| compound | space group | case | method | result |
|---|---|---|---|---|
| PtNi2Si4 | No. 166 | (11-20) facet, slab thickness = 9.2 Å | r2SCAN meta-GGA | mean distance to the nearest neighbour 2.284 Å; distance between the film's outermost nuclei 7.319 Å; shortest distance between two atoms 2.206 Å |
| V2AlN | No. 194 | (11-20) facet, slab thickness = 5.7 Å | r2SCAN meta-GGA | mean distance to the nearest neighbour 2.101 Å; distance between the film's outermost nuclei 4.509 Å; shortest distance between two atoms 1.854 Å |
| ScHf2Zn9 | No. 12 | (100) facet, slab thickness = 12.5 Å | r2SCAN meta-GGA | mean distance to the nearest neighbour 2.591 Å; distance between the film's outermost nuclei 11.15 Å; shortest distance between two atoms 2.399 Å |
| Co2Ag2Cu | No. 160 | (11-20) facet, slab thickness = 8.0 Å | r2SCAN meta-GGA | mean distance to the nearest neighbour 2.478 Å; distance between the film's outermost nuclei 7.117 Å; shortest distance between two atoms 2.285 Å |
| YIrGa | Pnma | (001) surface, 3.8 Å film | r2SCAN meta-GGA | mean distance to the nearest neighbour 2.571 Å; distance between the film's outermost nuclei 2.427 Å; shortest distance between two atoms 2.475 Å |
| Na2TlNbO4 | No. 121 | (100) facet, slab thickness = 8.8 Å | DFT (PBEsol) | mean distance to the nearest neighbour 2.057 Å; distance between the film's outermost nuclei 7.784 Å; shortest distance between two atoms 1.812 Å |
| BaGaAlTe4 | No. 125 | (100) facet, slab thickness = 16.8 Å | HSE06 hybrid DFT | mean distance to the nearest neighbour 2.764 Å; distance between the film's outermost nuclei 15.83 Å; shortest distance between two atoms 2.620 Å |
| KYTe2 | R-3m | (10-10) surface, 7.7 Å film | r2SCAN meta-GGA | mean distance to the nearest neighbour 3.066 Å; distance between the film's outermost nuclei 8.997 Å; shortest distance between two atoms 2.783 Å |
| CaAgAsO4 | No. 82 | (100) facet, slab thickness = 11.1 Å | DFT (PBEsol) | mean distance to the nearest neighbour 1.851 Å; distance between the film's outermost nuclei 10.98 Å; shortest distance between two atoms 1.691 Å |
| Rh7In3 | No. 12 | (100) facet, slab thickness = 13.7 Å | r2SCAN meta-GGA | mean distance to the nearest neighbour 2.689 Å; distance between the film's outermost nuclei 12.45 Å; shortest distance between two atoms 2.610 Å |
| GdRu2B2 | Fddd | (010) surface, 8.9 Å film | DFT (PBEsol) | mean distance to the nearest neighbour 2.151 Å; distance between the film's outermost nuclei 7.294 Å; shortest distance between two atoms 1.976 Å |
| MnFeAs | No. 189 | (10-10) facet, slab thickness = 5.4 Å | r2SCAN meta-GGA | mean distance to the nearest neighbour 2.442 Å; distance between the film's outermost nuclei 4.104 Å; shortest distance between two atoms 2.403 Å |
| CoPdCuSn | P3m1 | (11-20) surface, 3.9 Å film | r2SCAN meta-GGA | mean distance to the nearest neighbour 2.490 Å; distance between the film's outermost nuclei 2.682 Å; shortest distance between two atoms 2.427 Å |
| YAuO2 | P63/mmc | (10-10) surface, 9.2 Å film | r2SCAN meta-GGA | mean distance to the nearest neighbour 2.066 Å; distance between the film's outermost nuclei 8.003 Å; shortest distance between two atoms 2.015 Å |
| CaHf2Ir2 | No. 139 | (100) facet, slab thickness = 6.6 Å | r2SCAN meta-GGA | mean distance to the nearest neighbour 2.714 Å; distance between the film's outermost nuclei 4.447 Å |
| Ac2SiBr2 | No. 164 | atomically thin sheet, 2-layer slab | r²SCAN+D3(BJ) | mean distance to the nearest neighbour 3.192 Å; height between the outermost atoms 16.98 Å; mean spacing of the layers 9.889 Å |
| PtTe | No. 194 | (10-10) facet, slab thickness = 14.6 Å | r2SCAN meta-GGA | mean distance to the nearest neighbour 2.783 Å; distance between the film's outermost nuclei 13.27 Å; shortest distance between two atoms 2.764 Å |
| La6ZnBi2 | No. 189 | (10-10) facet, slab thickness = 22.4 Å | r2SCAN meta-GGA | mean distance to the nearest neighbour 3.225 Å; distance between the film's outermost nuclei 20.83 Å; shortest distance between two atoms 3.040 Å |
| RbCl2 | No. 139 | (100) facet, slab thickness = 6.7 Å | HSE06 hybrid DFT | mean distance to the nearest neighbour 2.635 Å; distance between the film's outermost nuclei 4.300 Å; shortest distance between two atoms 2.049 Å |
| Ru2RhCoAl4 | No. 160 | (11-20) facet, slab thickness = 8.3 Å | DFT (PBEsol) | mean distance to the nearest neighbour 2.503 Å; distance between the film's outermost nuclei 6.293 Å; shortest distance between two atoms 2.451 Å |
| Ru3ZnSi2 | No. 123 | (101) facet, slab thickness = 11.1 Å | r2SCAN meta-GGA | mean distance to the nearest neighbour 2.444 Å; distance between the film's outermost nuclei 9.812 Å; shortest distance between two atoms 2.357 Å |
| CsPdTe | No. 12 | (010) facet, slab thickness = 4.6 Å | r2SCAN meta-GGA | mean distance to the nearest neighbour 2.898 Å; distance between the film's outermost nuclei 2.966 Å; shortest distance between two atoms 2.527 Å |
| Ti4Ru5Ga | No. 123 | (110) facet, slab thickness = 6.5 Å | r2SCAN meta-GGA | mean distance to the nearest neighbour 2.564 Å; distance between the film's outermost nuclei 4.742 Å; shortest distance between two atoms 2.509 Å |
| BaAuNiSn2 | - | (100) slab, ~9 Å thick, indexed on the ordered crystal's axes, outermost Sn replaced by Ge | DFT (PBEsol) | mean distance to the nearest neighbour 2.698 Å; height between the outermost atoms 7.149 Å; distance from a replaced site to the nearest atom of the rest of the film 2.368 Å |